crystal & space group & system & theory & remark & defect formation energy [eV] \\
\hline
monoclinic Ga₃AlAs₂Sb₂ & #6 & Sbᵢ⁰ center, 32-atom cell, μi = μi(pure element) & hybrid DFT (HSE06) & doubtful: it includes the strain energy of another functional's geometry & 3.2 \\
RuCuAl3 & I4mm & neutral H interstitial, 25-atom cell, from the pure elements & DFT (r2SCAN) & - & 0.8 \\
rhombohedral Zr₂V₃Al & #166 & v_Al⁰ center, 24-atom cell, μi = μi(pure element) & mBEEF & doubtful: it includes the strain energy of another functional's geometry & 3.8 \\
orthorhombic HfZrTi₂Si₈ & #25 & Zr_Hf⁰ center, 48-atom cell, μi = μi(pure element) & r²SCAN+SOC & doubtful: it includes the strain energy of another functional's geometry & -0.3 \\
NiB & Cmcm & neutral He interstitial, 24-atom cell, B-rich & PET-MAD-S 1.6 (machine-learned potential) & - & 5.8 \\
trigonal Ti₂Pt₂SSe₇ & #156 & S_Se⁰ center (site 4 of 7), 36-atom cell, μi = μi(pure element) & HSE06+D3(BJ) & doubtful: it includes the strain energy of another functional's geometry & -0.1 \\
rhombohedral NaRhSe₂ & #166 & Rh_Na⁰ center, 28-atom cell, μi = μi(pure element) & DFT (PBEsol) & - & 3.4 \\
rhombohedral W₅Mo₂ & #166 & V_W⁰ center (next to 4 Mo and 4 W), 28-atom supercell, W-rich conditions & PET-OMat-S (machine-learned potential) & - & 3.1 \\
tetragonal MnNiZn₆ & #123 & V_Mn⁰ center, 32-atom cell, μi = μi(pure element) & DFT (PBEsol) & - & 0.3 \\
orthorhombic Ca₅Au₂Sn & #69 & V_Sn⁰ center, 32-atom cell, μi = μi(pure element) & DFT (PBEsol) & - & 2.2 \\
triclinic In₂Ga₂P₃As & #1 & Ga_In⁰ center (site 1 of 4), 32-atom cell, μi = μi(pure element) & hybrid DFT (HSE06) & doubtful: it includes the strain energy of another functional's geometry & -0.3 \\
trigonal Hf₄ZrS₈Te₂ & #156 & Zr_Hf⁰ center (site 4 of 4), 45-atom cell, μi = μi(pure element) & PET-OMAD-S (machine-learned potential) & doubtful: it includes the strain energy of another functional's geometry & -0.1 \\
orthorhombic Na₄Ag₂PSb & #38 & V_P⁰ center, 32-atom cell, μi = μi(pure element) & vdW-DF3-opt1 & doubtful: it includes the strain energy of another functional's geometry & 2.0 \\
orthorhombic MgZr₃N & #47 & Mg_Zr⁰ center (site 2 of 2), 30-atom cell, μi = μi(pure element) & hybrid DFT (HSE06) & doubtful: it includes the strain energy of another functional's geometry & 1.4 \\
cubic Ra₂CaPtO₆ & #225 & V_Ca⁰ center, 40-atom cell, μi = μi(pure element) & r²SCAN-L & doubtful: it includes the strain energy of another functional's geometry & 8.0 \\
trigonal Ca₂Pd₉Sb₄ & #164 & Pdᵢ⁰ center, 45-atom cell, μi = μi(pure element) & DFT (PBEsol) & - & -0.5 \\
trigonal NbSnS₂Se₂ & #164 & Sᵢ⁰ center, 24-atom cell, μi = μi(pure element) & r²SCAN+D3(BJ)+SOC & - & 1.3 \\
NaLiTa2S4 & P-3m1 & neutral Li vacancy, 72-atom cell, from the pure elements & DFT (r2SCAN) & - & 1.5 \\
tetragonal In₅AlSb₆ & #115 & Sb_In⁰ center (site 2 of 3), 24-atom cell, μi = μi(pure element) & hybrid DFT (HSE06) & doubtful: it includes the strain energy of another functional's geometry & 1.9 \\
hexagonal FrNiBr₃ & #194 & Br_Ni⁰ center, 30-atom cell, μi = μi(pure element) & hybrid DFT (HSE06) & doubtful: it includes the strain energy of another functional's geometry & 5.6 \\
monoclinic Sc₅NO₅ & #12 & V_Sc⁰ center (site 3 of 3), 33-atom cell, μi = μi(pure element) & hybrid DFT (HSE06) & doubtful: it includes the strain energy of another functional's geometry & 1.7 \\
tetragonal Ag₂ZnSiTe₄ & #121 & Zn_Si⁰ center, 32-atom cell, μi = μi(pure element) & PET-OMat-S (machine-learned potential) & - & -0.5 \\
trigonal HgZnSe₂ & #156 & V_Se⁰ center (site 6 of 8), 48-atom cell, μi = μi(pure element) & SOGGA & doubtful: it includes the strain energy of another functional's geometry & 2.3 \\
monoclinic In₆GaP₄As₃ & #8 & Hᵢ⁰ center, 28-atom cell, μi = μi(pure element) & PET-OMat-S (machine-learned potential) & - & 0.7 \\